DFT results

Task: estimate the MACE-MPA-0 (machine-learned potential) result for ordered In0.5Al0.5N (space group R-3m, #166).
Answer: E_f -0.38 eV/atom

Q: What does SevenNet-0 (machine-learned potential) give for Ge2VBiS5 (space group P3m1) (remark: doubtful: it includes the strain energy of another functional's geometry)?
A: The E_f is -0.31 eV/atom.

Q: What does SCAN give for Au4 C2 Ge1 (space group R3m, #160) (remark: doubtful: it includes the strain energy of another functional's geometry)?
A: The E_f is 1.14 eV/atom.

Task: estimate the DFT (PBEsol) result for ScCu2GaO4 (space group P-3m1).
Answer: E_f -1.90 eV/atom

Q: What does DFT (PBE) give for Zr9Re4Ni (space group P63/mmc)?
A: The E_f is -0.29 eV/atom.

Q: What does optB88-vdW give for Co1 Ge2 Mn2 Zn1 (space group P-6m2, #187) (remark: doubtful: it includes the strain energy of another functional's geometry)?
A: The E_f is 0.10 eV/atom.

Q: What does DFT-LDA give for Pb2Si3C3Sn2 (space group P3m1) (remark: doubtful: it includes the strain energy of another functional's geometry)?
A: The E_f is 0.38 eV/atom.

Q: What does MACE-MPA-0 (machine-learned potential) give for α-BiI (space group C2/m) (started as C2/m (form 2)) (remark: doubtful: it includes the strain energy of another functional's geometry)?
A: The E_f is -0.41 eV/atom.